compound & symmetry & system & theory & remark & result \\
\hline
Ti2WCuAl8 & #38 & - & HISS & - & near-Fermi-level density of states (DOS, window half-width ≈ 0.4 eV) 0.302 states/eV per atom \\
TaRuRh2 & P4/mmm & Pt substituting for Ru, 1 in 8 & HSEsol & - & near-Fermi-level density of states (DOS, window half-width ≈ 0.4 eV) 0.446 states/eV per atom \\
Ca5AuZn4 & #123 & - & r2SCAN+SOC & - & near-Fermi-level density of states (DOS, window half-width ≈ 0.4 eV) 0.612 states/eV per atom \\
MgPd7Te2 & I4/mmm & neutral Te vacancy, 30-atom cell & TM & - & near-Fermi-level density of states (DOS, window half-width ≈ 0.4 eV) 0.512 states/eV per atom \\
orthorhombic Cu2GeSe3 & Imm2 & Au substituting for Ge, 1 in 5 & DFT-HSE06 & - & near-Fermi-level density of states (DOS, window half-width ≈ 0.4 eV) 0.222 states/eV per atom \\
NbSe4 & C2/c & - & DFT-r2SCAN & doubtful: the cell's symmetry or starting geometry may have kept it from a lower structure & near-Fermi-level density of states (DOS, window half-width ≈ 0.4 eV) 0.250 states/eV per atom \\
Nb2AlC MAX phase & #194 & Cd_{Al} center, dopant: Cd, 12.5% & HSE12s & - & near-Fermi-level density of states (DOS, window half-width ≈ 0.4 eV) 0.320 states/eV per atom \\
In3Ga3N4As2 & Cm & neutral In vacancy (next to 3 N), 36-atom cell & DFT-PBEsol & - & near-Fermi-level density of states (DOS, window half-width ≈ 0.4 eV) 0.108 states/eV per atom \\
TiTaCu2Ge4 & #99 & - & DFT (LDA) & - & near-Fermi-level density of states (DOS, window half-width ≈ 0.4 eV) 0.256 states/eV per atom \\
TaWSe4 & #51 & V_{Se}× center (next to 2 Ta and 1 W), 24-atom supercell & r2SCAN+rVV10 & doubtful: the average over energy may be far from the value at the Fermi level itself, and can even change the other way & near-Fermi-level density of states (DOS, window half-width ≈ 0.4 eV) 0.294 states/eV per atom \\
Sr2Pd4AuGa3 & #115 & Zn_{Ga} center (5-fold site), dopant: Zn, 16.7% & DFT-PBEsol & - & near-Fermi-level density of states (DOS, window half-width ≈ 0.4 eV) 0.444 states/eV per atom \\
Co2Ni2CuRu2 & #6 & - & DFT-HSE06 & - & near-Fermi-level density of states (DOS, window half-width ≈ 0.4 eV) 0.389 states/eV per atom; spin polarisation near the Fermi level -12.22 %; largest local magnetic moment (spin contribution) 2.149 μ_B \\
Hf2ZrNi2Si3 & #12 & Ga_{Si} center (next to 1 Hf, 3 Ni, 1 Si and 4 Zr), dopant: Ga, 8.33% & DFT (LDA) & - & near-Fermi-level density of states (DOS, window half-width ≈ 0.4 eV) 0.572 states/eV per atom \\
Hf4Ta2Al3C3 & C2/c & neutral Al-on-Ta antisite, 24-atom cell & DFT-r2SCAN & - & near-Fermi-level density of states (DOS, window half-width ≈ 0.4 eV) 0.328 states/eV per atom \\
TaSn2SSe5 & #156 & V_{Se}× center (site 4 of 5), 36-atom supercell & optB88-vdW & - & near-Fermi-level density of states (DOS, window half-width ≈ 0.4 eV) 0.314 states/eV per atom \\
GeSi6C & #25 & - & AM05 & - & near-Fermi-level density of states (DOS, window half-width ≈ 0.4 eV) 0.087 states/eV per atom \\